Simulation summary

At the PBEsol level, CuRuW<sub>2</sub> (Cmmm, No. 65) shows a ΔH<sub>f</sub> of 0.2 eV atom⁻¹.